amorphous In-Ga-Zn-O (In:Ga:Zn = 2:1:2), O atom (bonded to 1 In and 3 Zn; 2.37 Å from the defect) at an O vacancy (charge +2; the missing O was bonded to 2 In and 2 Zn; nearest metals Zn at 1.8 Å, In at 2.3 Å, Zn at 2.9 Å, In at 2.9 Å and Zn at 3.2 Å) | r²SCAN (remark: not checked against measurements; a learned potential made the glass; without the cell's charged background, about 0.2 eV higher per unit of positive charge; with the core hole its sign may differ) | initial-state O 1s binding-energy shift (relative to its element's mean in the defect-free film) 0.27 eV | initial-state O 1s binding-energy shift (relative to the same atom without the defect) -0.17 eV
rupture of the Si–O bond of Si(OH)$_{2}$F-OSiH$_{3}$ (a molecular model of SiO$_{2}$) by H$_{2}$PO$_{4}$⁻-assisted water attack in aqueous medium, explicit solvation by 3 further H2O, 1 mol dm⁻³ etchant, associative mechanism as an alternative to the lowest route found | LC-ωPBE-D3(BJ)/SMD//B3LYP-D4 (remark: this method missed its lab check) | Gibbs energy barrier at 25 °C (largest rise from the reactants or any minimum reached first) 55.9 kJ/mol
beta-gallium oxide, O self-interstitial, charge -1, spin 1/2, about Ci symmetry, nucleus: Ga with 4 O at 1.81 to 1.86 Å, 6.06 Å from the atom with the most spin, mean of 2 alike | HSE (remark: this charge is never the stable one) | quadrupole coupling eQVzz/h of ⁶⁹Ga 16.5 MHz | field-gradient asymmetry η 0.89 | net spin on the atom (in its Voronoi cell) 0.001 electrons | net p spin on the atom (in its PAW sphere) 0.001 electrons
amorphous InGaZnO4 (cooled at 270 K/ps), O atom (bonded to 1 In, 1 Ga and 1 Zn at 1.84 to 2.08 Å), defect-free, quenched sample 8 | HSE06 on r2SCAN geometries (remark: such values missed their lab check; a learned potential made the glass) | quadrupole coupling C_Q of ¹⁷O 4.49 MHz
hydrogenated amorphous silicon carbide (a-SiC:H, 42 at.% H, Si$_{40}$C$_{44}$H$_{60}$ cell), reaction Si-Si + NH3 → Si-NH2 + H-Si of one molecule with one Si-Si bond, for cleavage of one typical 2.21 Å bond between the Si under attack (bound to 1 H, 2 C, 1 Si) and the departing Si (bound to 3 C, 1 Si, at 88°, 100° and 115° to that bond) | r2SCAN+rVV10 (remark: the glass is a bond-switching model) | computed gap of the cell at Γ (before the molecule comes) 2.92 eV | computed gap of the cell at Γ (with the molecule beside it, before it reacts) 2.90 eV
the gas-phase dissociative electron attachment e⁻ + SiMe2(tBu) → SiMe(tBu) + CH3⁻ | CCSD(T)//ωB97X-D3(BJ) (remark: not checked against measurements) | thermochemical threshold energy at 0 K 2.65 eV
the reactant complex of the gas-phase reaction Hf(CH3)2Cp2 + Si(OH)2(OSiH3)2 → Hf(OSi(OH)(OSiH3)2)(CH3)Cp2 + CH4, singlet; second reactant: a molecular model of a geminal silanol; surface modeled: silica | ωB97X-D3(BJ) | entropy at 298 K and 1 bar relative to the separated reactants -199.6 J/(mol K) | total Hirshfeld charge on the first reactant's atoms 0.05 e
amorphous Al2O3 with 7.2 OH per nm², reaction [C2H5O]* + MoCl5 → Cl* + [C2H5O]MoCl4 at a full inhibitor layer of ethanol (bound by EtOH + OH* → C2H5O* + H2O; 5.4 per nm²), 1.11 nm² cell | r2SCAN+rVV10 (remark: not checked against measurements; from a constrained structure, not a true saddle; one patch of a glass that a learned potential made; the slab has a lower form) | transition-state energy (relative to the separated reactants) -0.58 eV | activation barrier (from the adsorbed state) 0.44 eV
Σ7 (321)[-111] symmetric tilt grain boundary in bcc W, 0 K tensile test along the boundary normal without Poisson contraction, 60-site bicrystal, smallest width 5.5 Å, boundary separation 13 Å, cutoff energy 520 eV, strain referenced to the pristine bicrystal length, tensile positive | RPBE | normal stress (at 0% strain) -0.4 GPa | normal stress (at 3% strain) 10.8 GPa | normal stress (at 6% strain) 19.8 GPa | normal stress (at 9% strain) 26.5 GPa | normal stress (at 10.5% strain) 28.9 GPa
cubic gold (Au) (Fm$\bar{3}$m), unsupported 3.1-nm-thick nanosheet with (100) faces, made, 15 monolayers | r²SCAN (remark: not checked against measurements) | excess energy over the bulk crystal (0 K) 0.074 eV/atom | excess energy per nominal surface area (0 K) 1.04 J/m²
gas-phase reaction CH2CHC(O)CHCHCCH → CHCCHCHCO + CH2CH | ωB97M(2)//PBE0-D3(BJ) (remark: not checked against measurements) | reaction enthalpy at 298 K 371.6 kJ/mol
a-Si$_{2}$N$_{2}$O surface with 1.7 NH$_{2}$ nm⁻², 3.4 OH nm⁻² and 3.4 NH nm⁻², reaction SiCl4 → SiCl3* + Cl*, 1.18 nm² periodic slab, gas held at 10 Pa | transition-state theory on HSE06-D3(BJ)//r2SCAN+rVV10 (remark: r2SCAN+rVV10 missed its lab check on sticking probabilities; its edge-sharing tetrahedra may be unusually reactive; one patch of a glass that a learned potential made; the product can fall back, so it assumes a further step that takes 1 s; the slab has a lower form; with estimated vibrations) | log10 of the net rate per site in s⁻¹, ignoring competing reactions (150 °C) -2.3 | log10 of the net rate per site in s⁻¹, ignoring competing reactions (250 °C) -2.0 | log10 of the net rate per site in s⁻¹, ignoring competing reactions (350 °C) -2.3 | log10 of the net rate per site in s⁻¹, ignoring competing reactions (450 °C) -3.7
α-cristobalite SiO$_{2}$(101) slab terminated by 4.9 single Si–OH groups per nm² of surface, etch step (*O)3SiF + H2O(g) + H2O(g) → (*O)2SiF(OH) + *OH + H2O(g) (H2O breaking the Si-O back bond, with a second H2O as the proton's relay), 1.63 nm² slab model | rev-vdW-DF2//r2SCAN+rVV10 (remark: r2SCAN+rVV10 missed its lab check on barriers; a better way to the gas may need less) | overall barrier (largest rise from any state to a later one, desorption included) 1.51 eV
hcp Ru(0001) / 4 atomic planes of fcc Rh(111) / hcp Ru(0001) junction, bottom-up layer order, up to 0.4% applied strain, close-packed rows parallel | PBEsol + Landauer transport (remark: the same calculation in r2SCAN missed its lab check on sharp joins of pure metals; an idealized interface) | specific resistance 0.282 fΩ m² | mean electron reflection probability 32.1 % | Landauer conductance per area 1.138 ×10¹⁵ S/m²
Si-terminated PtSi(011) with one Si atom in the surface plane replaced by P, shortest axis b, longest axis c | RPBE on rescaled rev-vdW-DF2 geometries (remark: the same calculation in rev-vdW-DF2 missed its lab check on pure metals) | substitution energy (P taken from gaseous PH3 minus 3/2 H2, Si returned to solid Si) 0.09 eV | segregation energy (from the like site 5.1 Å deep, negative if this site is favored) -1.03 eV
CsCl-type RhTi | LAK (remark: not checked against measurements; the lattice has imaginary phonons at 295 K in one or more functionals) | Fermi surface area summed over both spins 56.4 Å⁻² | mean Fermi velocity 4.25 ×10⁵ m/s | density of states at the Fermi level 1.36 states/(eV atom)